Computed values

compound, space group, system, method, remark, result
hydrogen interstitial near the h-BN–1L MoS₂ interface, -, "0.5 Å into the h-BN from interface 1, bonded to 1 N at charge +1, bonded to 1 S at charge -1", HSE06+D3(BJ), one site in one model; includes a wider rearrangement of the stack; not converged with the cell's size; this method missed its lab check; includes rebonding, mass-weighted displacement ΔQ between charge states +1 and -1 4.0 amu^½ Å
an O vacancy with added S near the interface of amorphous HfO2 on amorphous In2O3, -, 2.4 Å into the amorphous In2O3 from interface 1, HISS, one site in one model; one charge is only metastable; the glass itself may hold the carrier; includes a wider rearrangement of the stack; its depth differs with its charge; the same calculation in HSE06 missed its lab check, defect level (+2/+1) above EV of a-In₂O₃ 3.45 eV
reaction Ti(C6H6)2* → Ti(cyclo[CCHCHCHCHCH])(C6H6)* + H* on Si-terminated C54-TiSi2(111) precovered with 5.5 I per nm², -, slab area 1.82 × 10⁻¹⁴ cm² per cell, rev-vdW-DF2, "this method missed its lab check on clean surfaces' barriers; the barrier may be too low, as DFT didn't follow the whole path; any barrier to entering the layer is left out", transition-state energy relative to the gas-phase reactant -0.30 eV
OH-terminated α-cristobalite SiO₂(101) with 4.9 single Si-OH groups per nm², -, "band of the Hf-O stretch of OH bonded to Hf and In (one mode per cell) at the reacting site after the step Hf-O-H* + InMe3 → Hf-O-InMe2* + CH4 (earlier: HfCl4 binds at O-H and loses Cl as HCl, then H2O replaces the grafted group's Cl with OH, releasing HCl (three times)), computational cell 1.6 nm² in area", GGA-PBEsol, the product may have lower forms, bond length averaged over the stretching bonds 2.019 Å
TiAl₃, I4/mmm, "point defect Sc_Al, energetically preferred site among the inequivalent ones", r²SCAN, -, QTAIM atomic charge q(Sc) 1.20 e; Sc magnetic moment 0 Bohr magnetons; defect relaxation volume 8.3 Å^3; d_min(Sc-Ti) 2.82 Å; d_min(Sc-Al) 2.90 Å
amorphous Ga-Zn-O with Ga:Zn = 1:5, -, "Zn atom (bonded to 4 O; 2.52 Å from the defect) at interstitial H (charge -1; as a hydroxyl; nearest metals Zn at 2.3 Å, Zn at 2.5 Å, Zn at 2.8 Å, Zn at 3.0 Å and Zn at 3.4 Å)", LAK on r²SCAN geometries, "such values missed their lab check; a learned potential made the glass; metals trap two of the electrons, and in HSE06 such forms are almost never as stable as charge +1; includes a lasting rearrangement of the glass", ⁶⁷Zn quadrupole coupling constant (C_Q) -23.4 MHz
"In-Ga-Zn oxide (amorphous, 4:2:3 metal atomic ratio)", -, "O atom (bonded to 2 In and 1 Zn; 2.53 Å from the defect) at an O vacancy holding two H (charge 0; as two H on metals; the missing O was bonded to 1 In, 1 Ga and 2 Zn; nearest metals Ga at 1.6 Å, Zn at 1.9 Å, In at 2.5 Å, Zn at 2.7 Å and Zn at 3.4 Å)", r²SCAN, not checked against measurements; a learned potential made the glass; with the core hole its sign may differ, initial-state chemical shift of the O 1s binding energy from its mean in the defect-free film -0.11 eV; initial-state oxygen 1s core-electron binding energy minus that of the same atom without the defect 0.21 eV
molecular N₂ at an interstitial site in a-InGaZnO₄ generated with a cooling rate of 270 K/ps, -, "sites beside voids, averaged", HSE06 + transition-state theory with r²SCAN prefactors, a learned potential made the glass; not checked against measurements; a lower hop is often missed; one hop doesn't show how mobile it is, "log10 of the lowest-barrier hop rate per second for N₂ migration, charge 0, at 100 °C -13.9; log10 of the lowest-barrier hop rate per second for N₂ migration, charge 0, at 250 °C -6.4; log10 of the lowest-barrier hop rate per second for N₂ migration, charge 0, at 400 °C -2.3"
gaseous SiMe3(NHtBu), -, name: (tert-butylamino)trimethylsilane, G0W0@ωB97X-D3(BJ)//ωB97X-D3(BJ), -, "binding energy of occupied level 13, counted from the highest, with levels of like energy grouped 18.4 eV"
ZrC, Fm-3m, "Pd diffusion via vacancies, substituting for C, as a complex with a vacant C site", RPBE on r²SCAN geometries, not checked against measurements, solute–vacancy binding enthalpy at 0 K (positive when the pair is bound) 0.17 eV
a bilayer of MoSSe (Se-Mo-S from the bottom) on MoSSe (S-Mo-Se from the bottom) midway between AbA BcB and AbA CaC stacking, -, "at -4% biaxial strain, sites lettered from the bottom, anions in capitals", HSE06-D3(BJ) on r²SCAN+rVV10 geometries, "not checked against measurements; sensitive to the layer spacing, which this method didn't relax", E − E(AbA BcB) 22.40 meV per unit cell
*CH₃CNCH₃ → *CH₃CNCH₂ + *H on the Co/Si-terminated CoSi₂(110) facet, -, -, RPBE//rev-vdW-DF2, not checked against measurements, reaction energy at infinite separation of the adsorbed species 0.57 eV